Computed values

| formula | space group | system | theory | remark | result |
|---|---|---|---|---|---|
| the reaction Mo(N(CH3)2)4* → Mo(N(CH3)2)3* + N(CH3)2* on Mo(321) precovered with 7.2 C per nm² | - | 1.67 nm² cell | rev-vdW-DF2 | this method missed its lab check on clean surfaces' barriers; the surface itself rearranges | reverse activation barrier from the separately adsorbed products 3.03 eV; energy of the transition state relative to the gas-phase reactant -4.39 eV |
| the gas-phase dissociative electron attachment e⁻ + Co(CO)(NO)(NMe3) → Co(NO)(NMe3)⁻ (as loosely held pieces) + CO | - | - | PBE0-D3(BJ)//ωB97X-D3(BJ) | not checked against measurements | thermochemical threshold energy at 0 K 1.67 eV |
| hydroxylated (101) surface of α-cristobalite SiO$_2$, 4.9 OH nm⁻², all single silanols | - | reaction O-SiHCl2* + H2O → O-SiHCl(OH)* + HCl (co-reactant's ligand exchange; following O-H* + SiHCl3 → O-SiHCl2* + HCl; the grafted Si is bonded to one O of the surface), 1.63 nm² cell | transition-state theory on RPBE//r²SCAN+rVV10 | r2SCAN+rVV10 missed its lab check on barriers | log10 of the rate of crossing the barrier in s⁻¹ (from the gas at 1 Torr, per free site, 100 °C) -2.1; log10 of the rate of crossing the barrier in s⁻¹ (from the gas at 1 Torr, per free site, 200 °C) -1.3; log10 of the rate of crossing the barrier in s⁻¹ (from the gas at 1 Torr, per free site, 300 °C) -0.8; log10 of the rate of crossing the barrier in s⁻¹ (from the gas at 1 Torr, per free site, 400 °C) -0.3; log10 of the rate constant of crossing the barrier in s⁻¹ (from the adsorbed state, 100 °C) 4.9; log10 of the rate constant of crossing the barrier in s⁻¹ (from the adsorbed state, 200 °C) 6.5 |
| extra Na atom at an interstitial site near the amorphous HfO$_2$/amorphous In$_3$GaZn$_2$O$_8$ interface | - | 0.5 Å into the amorphous In3GaZn2O8 from interface 2, bonded to 5 O + 1 Zn at charge +1, Fermi level at the VBM of amorphous In3GaZn2O8, against bcc Na | HISS | one site in one model; includes a wider rearrangement of the stack; a hybrid's energy for a metal is a doubtful reference; not checked against measurements | formation energy (charge +1) -3.78 eV |
| amorphous oxide with a metal composition of In:Ga:Zn = 2:1:1 | - | O atom (bonded to 2 In and 1 Ga; 2.84 Å from the defect) at an O vacancy (charge 0; the missing O was bonded to 3 In and 1 Zn; nearest metals Zn at 1.5 Å, In at 2.1 Å, In at 2.1 Å, In at 2.6 Å and In at 3.5 Å) | r2SCAN | not checked against measurements; a learned potential made the glass; it may ionize in a larger cell; with the core hole its sign may differ | initial-state O 1s binding-energy shift (relative to its element's mean in the defect-free film) -0.10 eV; initial-state O 1s binding-energy shift (relative to the same atom without the defect) 0.09 eV |
| the aqueous reaction H2O + AlCl2(NH2)(H2O) → NH3 + AlCl2(OH)(H2O) | - | undissociated molecules at 1 mol/L in pure water, no explicit solvent | PBE0-D3(BJ)/SMD//B3LYP-D4 | checked against only a few measurements | Gibbs energy of reaction at 25 °C 37.7 kJ/mol |
| Mg-Zr co-doped wurtzite AlN with 8.33% Mg and 8.33% Zr on the cation sites | - | (0001) film at +1% biaxial strain, one quasi-random Al40Mg4Zr4N48 cell, uniform polarization reversal through the layered hexagonal structure | HSE06 on r²SCAN+rVV10 geometries | - | calculated band gap (at the transition state) 2.73 eV |
| gaseous Co(CO)2(NO)(PMe3)⁻ | - | doublet, anion of: dicarbonyl(nitrosyl)(trimethylphosphine)cobalt | ωB97X-D3(BJ) | - | shortest Co-C distance (center to ligand) 1.760 Å; longest Co-C distance (center to ligand) 1.770 Å; Co-N distance 1.823 Å; Co-P distance 2.138 Å; C-Co-C angle 106 degrees; smallest C-Co-N angle 115 degrees |
| hydroxylated α-Al2O3(1-102), with 4.1 terminal OH and 4.1 bridging OH per nm², after adsorbing 3.3 HCl per nm² | - | 1.22 nm² cell | r²SCAN+rVV10 | from a provisional projection; the starting surface has a lower form | mean H-O ICOHP (added H bonded to 1 O) -8.96 eV; mean H-O bond order ICOBI (added H bonded to 1 O) 0.74 |
| reaction SiH3N(CH3)2* → N(CH3)2* + SiH3* on Ru/Si-terminated CsCl-type RuSi(110) precovered with 7.2 Cl per nm² | - | 0.97 nm² cell | harmonic transition-state theory on optB88-vdW//rev-vdW-DF2 | the same calculation in rev-vdW-DF2 missed its lab check on clean surfaces' barriers; the surface itself rearranges; the layer rearranges into a higher form than its reference, and a lower one may exist; the barrier may be too high, as the path starts above the reactants' lowest state; only an estimate, as no saddle converged; may be too fast, as any rise to the separated fragments isn't counted | log10 of the forward rate constant in s⁻¹ (200 °C) -20.6; log10 of the forward rate constant in s⁻¹ (300 °C) -15.1; log10 of the forward rate constant in s⁻¹ (400 °C) -11.1 |
| InAl$_3$P$_4$ | P-43m | Ba incorporated on the Al sublattice, an ordered alloy | r2SCAN | the spin is unsure | unpaired electrons (charge +2) 1; unpaired electrons (charge 0) 1; unpaired electrons (charge -1) 0.0; local moment on the Ba atom (charge +2, in its PAW sphere) 0.02 μB |
| ethylcyclopentadienyl (EtCp) adlayer on Rh(100) | - | 1.16 nm² cell | rev-vdW-DF2 | not checked against measurements | mean formation energy per adsorbate (0.9 per nm², against CH4(g) and H2(g)) 4.18 eV; mean formation energy per adsorbate (1.7 per nm², against CH4(g) and H2(g)) 4.22 eV; mean formation energy per adsorbate (2.6 per nm², against CH4(g) and H2(g)) 4.43 eV; mean formation energy per adsorbate (3.4 per nm², against CH4(g) and H2(g)) 4.83 eV |
| V_Ga + 3 H near the Al$_2$O$_3$/GaN(0001) interface | - | 0.8 Å into the GaN from interface 1, the Ga face, (0001), of GaN against Al2O3 | HSE06 | one site in one model; the defect moves or rebonds away from this site; this method missed its lab check | isotropic N-14 hyperfine coupling of the atom with the most spin (charge state +3) 32.6 MHz |
| monoclinic HfO2 | P21/c | S on O's site next to interstitial H, on the O site with 3 Hf neighbours at a mean 2.08 Å, net spin 1 μB at charge 0 and 0 μB at charge -1 | r2SCAN | one charge is never the lowest (negative U); such barriers missed their lab check, and real ones can be far lower | classical capture barrier from the configuration-coordinate curves (electron capture at charge 0) 0.09 eV; Marcus capture barrier (electron capture at charge 0) 0.15 eV |
| hydroxylated bixbyite In2O3(111), with 3.4 bridging OH per nm² | - | C atom (in C2H6InO; bonded to 3 H and In) of the adsorbed product of the step O-InMe2* + H2O2 → O-InMe(OMe)* + H2O (earlier: InMe3 binds at O-H and loses Me as CH4), coverage 0.56 per nm² | r²SCAN ΔSCF on r²SCAN+rVV10 geometries | its lab check passed, but had no case like this; the product may have lower forms | core-level C 1s binding energy (from the vacuum level of the adsorbate-free surface, calibrated to one measured line) 288.73 eV |
| interstitial H atom near the interface of In$_{0.5}$Ga$_{0.5}$P strained in-plane to GaAs(001) | - | 5.3 Å into the In0.5Ga0.5P from interface 1, bonded to 1 P at charge +1, bonded to 1 Ga at charge -1 | HSE06 | one site in one model; a metastable level; its depth differs with its charge; this method missed its lab check | transition level above valence band of In0.5Ga0.5P (0/-1) 0.90 eV; transition level below conduction band of In0.5Ga0.5P (0/-1) 0.86 eV |
| the reaction CH3OH* → CH3* + OH* on Ru(10-15) precovered with 1.8 (EtCp) per nm² | - | 1.69 nm² cell | harmonic transition-state theory on rev-vdW-DF2 | this method missed its lab check on clean surfaces' barriers; only an estimate, as no saddle converged | log10 of the forward rate constant in s⁻¹ (200 °C) 8.1; log10 of the forward rate constant in s⁻¹ (300 °C) 8.9; log10 of the forward rate constant in s⁻¹ (400 °C) 9.5; log10 of the backward rate constant in s⁻¹ (300 °C, per site at unit coverages) -3.9 |
| clean Ir(111) | - | band of the umbrella of CH3 bonded to N (mixed with the antisymmetric deformation of CH3 bonded to N; 7 modes per cell) at the reacting site after the step Ti(NMe2)4 → Ti(NMe2)3* + NMe2*, 1.0 nm² cell | PBEsol | such values missed their lab check in r2SCAN+rVV10; the product may have lower forms | harmonic wavenumber (intensity-weighted mean) 1355 cm-1 |
| solution-phase (water) cleavage of Si-H in cluster SiH(GeH$_3$)$_2$-H representing SiGe, by HF accompanied by H$_3$O⁺ | - | 3 further explicit waters, etchant at 1 mol/L, its parts already together, direct path with no adduct | LC-ωPBE-D3(BJ)/SMD//B3LYP-D4 | this method missed its lab check | Gibbs energy barrier at 25 °C (largest rise from the reactants or any minimum reached first) 102.7 kJ/mol; log10 of the Eyring rate per bond in s⁻¹ (25 °C, 1 mol/L of preassociated etchant) -5.2 |
| amorphous oxide with a metal composition of In:Ga:Zn = 1:1:4 | - | Zn atom (bonded to 4 O; 3.79 Å from the defect) at an O vacancy holding one H (charge -1; as H on metal; the missing O was bonded to 1 In and 2 Zn; nearest metals Zn at 1.6 Å, Zn at 1.8 Å, In at 1.8 Å, In at 2.8 Å and Zn at 2.8 Å) | HSE06 on r²SCAN geometries | such values missed their lab check; a learned potential made the glass; metals trap two of the electrons, and in HSE06 such forms are almost never as stable as charge +1 | quadrupole coupling C_Q of ⁶⁷Zn 25.4 MHz |
| zinc and tungsten co-doped AlN, rocksalt phase, at 12.5% and 4.17% of the cation sites, respectively | - | stress-free, one quasi-random Al40Zn6W2N48 cell | r²SCAN+rVV10 | not checked against measurements | lattice constant a 4.093 Å |
| bare Ta(110) | - | surface Ta atom (bonded to 10 Ta, and to B of the adsorbate; level with the adsorbate-free surface's top heavy atom) beside the adsorbed product of the step BCl3 → BCl2* + Cl*, coverage 0.81 per nm² | PBEsol ΔSCF on r²SCAN+rVV10 geometries | its lab check passed, but had no case like this; the product may have lower forms | core-level Ta 4f7/2 binding energy (from the Fermi level, calibrated to one measured line) 21.92 eV; core-level Ta 4f7/2 binding-energy shift (relative to the substrate's own line) 0.36 eV |
| a-InGaO (In:Ga = 2:1) | - | In atom (neighbours O at 2.08, 2.12, 2.17, 2.20, 2.21 and 2.62 Å; nearest metal Ga at 3.13 Å; 2.52 Å from the defect) at an O vacancy (charge +2; the missing O was bonded to 3 In and 1 Ga; nearest metals In at 2.4 Å, Ga at 2.5 Å, In at 2.5 Å, In at 2.6 Å and Ga at 3.3 Å) | r2SCAN | not checked against measurements; a learned potential made the glass; includes a lasting rearrangement of the glass; without the cell's charged background, about 0.2 eV higher per unit of positive charge; with the core hole its sign may differ | initial-state In 1s binding-energy shift (relative to its element's mean in the defect-free film) 0.10 eV; initial-state In 1s binding-energy shift (relative to the same atom without the defect) 0.50 eV |
| gas-phase reaction MoCl$_5$[N(SiMe3)2] → MoCl$_5$ + N(SiMe3)2 | - | hmds: bis(trimethylsilyl)amido | r²SCAN-D4//ωB97X-D3(BJ) | not checked against measurements; the double hybrid and the other functionals disagree | bond dissociation energy at 0 K 1.41 eV |